crystal & space group & functional & remark & result \\
\hline
ZnIn$_2$Te$_2$S$_2$ & P1 & DFT-r2SCAN & signs depend on the cell's orientation & second-harmonic coefficient (d11) -4.68 pm/V; second-harmonic coefficient (d22) -4.08 pm/V; second-harmonic coefficient (d31) -3.23 pm/V; second-harmonic coefficient (d13) -2.05 pm/V \\
MgCdS2 & R3m & DFT-r2SCAN & signs depend on the cell's orientation & second-harmonic coefficient (d33) -7.01 pm/V; second-harmonic coefficient (d22) 5.81 pm/V; second-harmonic coefficient (d31) 3.18 pm/V \\
Na2GeO3 & Cmc21 & DFT-r2SCAN & signs depend on the cell's orientation & second-harmonic coefficient (d31) 0.24 pm/V; second-harmonic coefficient (d32) 0.06 pm/V; second-harmonic coefficient (d33) 0.05 pm/V \\
CaLa$_2$HfO$_6$ & R3 & DFT-r2SCAN & signs depend on the cell's orientation & second-harmonic coefficient (d31) 1.19 pm/V; second-harmonic coefficient (d22) 0.75 pm/V; second-harmonic coefficient (d11) 0.72 pm/V; second-harmonic coefficient (d33) -0.59 pm/V \\
Ag$_2$MgGeS$_4$ & Pmn2$_1$ & DFT-r2SCAN & signs depend on the cell's orientation & second-harmonic coefficient (d33) 15.8 pm/V; second-harmonic coefficient (d32) -5.49 pm/V; second-harmonic coefficient (d31) 1.07 pm/V \\
Ba$_2$(TeO$_2$)(TeO$_3$) & Pm & DFT-r2SCAN & signs depend on the cell's orientation & second-harmonic coefficient (d11) -11.6 pm/V; second-harmonic coefficient (d32) 2.21 pm/V; second-harmonic coefficient (d33) -1.26 pm/V; second-harmonic coefficient (d31) -1.10 pm/V; second-harmonic coefficient (d12) -0.47 pm/V; second-harmonic coefficient (d13) -0.34 pm/V \\
InNbB$_2$O$_6$ & Pmn2$_1$ & DFT-r2SCAN & signs depend on the cell's orientation & second-harmonic coefficient (d31) 5.13 pm/V; second-harmonic coefficient (d33) 1.66 pm/V; second-harmonic coefficient (d32) -0.17 pm/V \\
Ag$_3$PSe$_4$ & I$\bar{4}$2m & DFT-r2SCAN & signs depend on the cell's orientation & second-harmonic coefficient (d14) -72.6 pm/V \\
lithium peroxide (Li$_2$O$_2$) & P$\bar{6}$2m & DFT-r2SCAN & signs depend on the cell's orientation & second-harmonic coefficient (d11) -0.39 pm/V \\
Li$_4$Al$_3$Ge$_3$O$_{12}$Cl & P$\bar{4}$3n & DFT-r2SCAN & signs depend on the cell's orientation & second-harmonic coefficient (d14) 0.53 pm/V \\
Al2SbAs & I-42d & DFT-r2SCAN & signs depend on the cell's orientation & second-harmonic coefficient (d14) -40.1 pm/V \\
Zn$_3$BeTe$_4$ & I$\bar{4}$2m & DFT-r2SCAN & signs depend on the cell's orientation & second-harmonic coefficient (d14) -36.2 pm/V \\
SrBi$_2$O$_4$ & I4$_1$ & DFT-r2SCAN & signs depend on the cell's orientation & second-harmonic coefficient (d33) 4.06 pm/V; second-harmonic coefficient (d31) -1.01 pm/V \\
PbTiO$_4$ & I4$_1$md & DFT-r2SCAN & signs depend on the cell's orientation & second-harmonic coefficient (d33) 4.23 pm/V; second-harmonic coefficient (d31) 0.20 pm/V \\
InAlAs$_2$ & R3m & DFT-r2SCAN & signs depend on the cell's orientation & second-harmonic coefficient (d33) 83.7 pm/V; second-harmonic coefficient (d22) -45.5 pm/V; second-harmonic coefficient (d31) -22.2 pm/V \\
LaTeF & P$\bar{6}$m2 & DFT-r2SCAN & signs depend on the cell's orientation & second-harmonic coefficient (d22) 57.1 pm/V \\
barium zinc fluoride (BaZnF$_4$) & Cmc2$_1$ & DFT-r2SCAN & signs depend on the cell's orientation & second-harmonic coefficient (d32) -0.07 pm/V; second-harmonic coefficient (d31) -0.03 pm/V; second-harmonic coefficient (d33) -0.01 pm/V \\
copper tungsten selenide (Cu$_2$WSe$_4$) & P$\bar{4}$2m & DFT-r2SCAN & signs depend on the cell's orientation & second-harmonic coefficient (d14) 14.6 pm/V \\
GeAs4Se8 & F-43m & DFT-r2SCAN & signs depend on the cell's orientation & second-harmonic coefficient (d14) -52.1 pm/V \\
BaGeB2S6 & P1 & DFT-r2SCAN & signs depend on the cell's orientation & second-harmonic coefficient (d22) 25.0 pm/V; second-harmonic coefficient (d13) -16.2 pm/V; second-harmonic coefficient (d11) 13.8 pm/V; second-harmonic coefficient (d16) -10.4 pm/V; second-harmonic coefficient (d23) -7.19 pm/V; second-harmonic coefficient (d31) 5.06 pm/V \\
GaAlO$_3$ & R32 & DFT-r2SCAN & signs depend on the cell's orientation & second-harmonic coefficient (d11) -0.42 pm/V \\
CdAl4As4S & R3m & DFT-r2SCAN & signs depend on the cell's orientation & second-harmonic coefficient (d33) -31.6 pm/V; second-harmonic coefficient (d22) 20.2 pm/V; second-harmonic coefficient (d31) 15.3 pm/V \\
BaAg$_2$SiSe$_2$S$_2$ & C2 & DFT-r2SCAN & signs depend on the cell's orientation & second-harmonic coefficient (d22) -10.6 pm/V; second-harmonic coefficient (d16) -7.81 pm/V; second-harmonic coefficient (d23) 5.57 pm/V; second-harmonic coefficient (d14) -1.37 pm/V \\
AgCuIn$_2$Sn$_2$S$_8$ & Imm2 & DFT-r2SCAN & signs depend on the cell's orientation & second-harmonic coefficient (d32) -34.6 pm/V; second-harmonic coefficient (d33) 27.6 pm/V; second-harmonic coefficient (d31) 17.7 pm/V \\
Ag$_3$MoO$_3$F$_3$ & R3 & DFT-r2SCAN & signs depend on the cell's orientation & second-harmonic coefficient (d33) -8.26 pm/V; second-harmonic coefficient (d31) 5.04 pm/V; second-harmonic coefficient (d22) -3.99 pm/V; second-harmonic coefficient (d11) 2.99 pm/V \\
Ge$_2$B$_2$O$_5$ & P1 & DFT-r2SCAN & signs depend on the cell's orientation & second-harmonic coefficient (d12) -1.39 pm/V; second-harmonic coefficient (d13) 1.23 pm/V; second-harmonic coefficient (d33) -1.06 pm/V; second-harmonic coefficient (d11) 0.88 pm/V; second-harmonic coefficient (d16) 0.88 pm/V; second-harmonic coefficient (d22) -0.82 pm/V \\
C$_{12}$H$_{24}$Br$_2$CaN$_6$O$_7$ & C2 & DFT-r2SCAN & signs depend on the cell's orientation & second-harmonic coefficient (d22) 0.58 pm/V; second-harmonic coefficient (d16) -0.40 pm/V; second-harmonic coefficient (d23) -0.09 pm/V; second-harmonic coefficient (d14) 0.03 pm/V \\
CaZn$_2$TeO$_6$ & R3 & DFT-r2SCAN & signs depend on the cell's orientation & second-harmonic coefficient (d31) -1.40 pm/V; second-harmonic coefficient (d11) 1.02 pm/V; second-harmonic coefficient (d33) -0.46 pm/V; second-harmonic coefficient (d22) 0.12 pm/V \\
indium oxyhydroxide (InO(OH)) & Pmn2$_1$ & DFT-r2SCAN & signs depend on the cell's orientation & second-harmonic coefficient (d31) 2.11 pm/V; second-harmonic coefficient (d32) -1.56 pm/V; second-harmonic coefficient (d33) 0.25 pm/V \\
BaAu$_2$SnS$_4$ & C222$_1$ & DFT-r2SCAN & signs depend on the cell's orientation & second-harmonic coefficient (d14) 13.1 pm/V \\
BaSrAuSb & F$\bar{4}$3m & DFT-r2SCAN & signs depend on the cell's orientation & second-harmonic coefficient (d14) -63.4 pm/V \\
Ga(NH$_3$)F$_3$ & Aem2 & DFT-r2SCAN & signs depend on the cell's orientation & second-harmonic coefficient (d32) 0.38 pm/V; second-harmonic coefficient (d31) 0.36 pm/V; second-harmonic coefficient (d33) 0.34 pm/V \\